DFT results

| compound | symmetry | theory | result |
|---|---|---|---|
| Ga4SnSb2Se | I-42m, #121 | G₀W₀@HSE06 | minimum direct energy gap Eg from HSE06-based G₀W₀ 0.79 eV; smallest vertical gap relative to the band gap Eg, both from HSE06-based G₀W₀ 0.00 eV |
| Sc3GaN | Pm-3m, #221 | DFT-r2SCAN | E_form -1.29 eV/atom |